r²SCAN gives As4BeCdPb2 (I-42m) an electronic density of states near the Fermi level (within about 0.4 eV) of 0.145 states/eV per atom.

MS-PBEl predicts that Bi4Cl4S2SeTe (Cm) (remark: doubtful: it includes the strain energy of another functional's geometry) has a heat of formation of -0.54 eV per atom.

r²SCAN predicts that the (1 0 0) CeRuSi3 surface (I4mm) (thickness t = 10.4 Å) has an average nearest-neighbour interatomic distance of 2.478 angstrom, a slab thickness d between the centres of the outermost atoms of 8.384 angstrom and a separation of the closest pair of atoms of 2.284 angstrom.

HSE gives the (11-20) Cl3Li6N surface (P-3m1) (thickness t = 3.6 Å) an average nearest-neighbour interatomic distance of 2.091 angstrom, a slab thickness d between the centres of the outermost atoms of 2.104 angstrom and a separation of the closest pair of atoms of 1.869 angstrom.

r2SCAN+SOC gives Zn substituting for Mg in Mg2PdBi (P4/mmm) (1 in 16) (remark: doubtful: it includes the strain energy of another functional's geometry) an energy of substitution of 0.51 eV.

MACE-MPA-0 (machine-learned potential) predicts that Au substituting for Ni (site 2 of 3) in Ni8In2Bi (P4/mmm) (1 in 32) has an energy of substitution of 0.17 eV.

WC gives the (0 1 0) BiInO4 surface (Cmmm) (thickness t = 10.6 Å) an ionization potential of 7.30 eV.

BEEF-vdW gives the (10-10) AgSc6Zr2 surface (P-62m) (thickness t = 14.6 Å) an electronic density of states near the Fermi level (within about 0.2 eV) of 1.499 states/eV per atom.

GGA-PBEsol predicts that MoO6Ta2 (P42/mnm) has an elastic stiffness coefficient c44 of 108.6 GPa and a Poisson's ratio (Voigt–Reuss–Hill average) of 0.309.

HSE predicts that a neutral missing Sn atom (next to 2 S and 4 Se) in Ge3S2Se3Sn2 (Cm) (relative to the pure elements, supercell of 50 atoms) (remark: doubtful: it includes the strain energy of another functional's geometry) has a defect formation energy of 0.04 eV.

TM gives MoTa4 (R-3m) an electronic density of states near the Fermi level (within about 0.2 eV) of 1.087 states/eV per atom.

GGA-PBEsol gives the (10-10) MgS3Sr2 surface (P-3m1) (thickness t = 7.0 Å) an ionization potential of 4.69 eV.

HSEsol gives AlB2-type yttrium diboride (P6/mmm) an electronic density of states near the Fermi level (within about 0.4 eV) of 0.239 states/eV per atom.

GGA-PBEsol predicts that Hf12In3Mg (P4/mmm) has an electronic density of states near the Fermi level (within about 0.4 eV) of 0.825 states/eV per atom.

MACE-MPA-0 (machine-learned potential) predicts that Cd6S7Se2TeZn4 (Pm) has an atomic volume of 25.4 Å³ per atom.

GGA-PBEsol gives P3Sc4Se (Pm-3m) an atomic volume of 18.4 Å³ per atom.